crystal, space group, method, result
Ba2Mn2Bi2O, P6_3/mmc, r2SCAN+rVV10, largest spin moment within a sphere 3.66 μB; best other order less best altermagnet -30 meV per magnetic atom
Ba12Pt5Ag, C2/m, r2SCAN+rVV10, elastic constant (C11) 33.4 GPa; elastic constant (C12) 12.6 GPa; elastic constant (C13) 8.2 GPa; elastic constant (C22) 33.3 GPa; elastic constant (C23) 8.2 GPa; elastic constant (C33) 18.6 GPa
CoRh4Ge2, R-3m, DFT (r2SCAN), states at the Fermi level 0.35 per eV per atom
Sr2IrNbO6, Fm-3m, DFT (r2SCAN), distance to the next valence band 0.00 eV
Pd3PtIn4, R3, DFT (r2SCAN), shear modulus 37.8 GPa; Young's modulus 104 GPa; Poisson ratio 0.37; density 11.3 g/cm³; hydrostatic bulk modulus 132 GPa; universal anisotropy index 0.10
K3AgGe4, Pmmn, DFT (r2SCAN), electron mass (along c) 0.46 m_e; electron mass (along a) 0.60 m_e; electron mass (along b) 0.68 m_e
BaCu3Si2, C2/m, DFT (r2SCAN), nearest neighbours (Cu–Si) 2.29 Å; nearest neighbours (Ba–Si) 3.29 Å
RbMo(SO4)2, P-3, r2SCAN+U, magnetisation 0.20 T